First-principles data

## Mo3S5TaTe3 (P3m1, No. 156)
SCAN+rVV10 results
average volume per atom: 20.9 Å^3/atom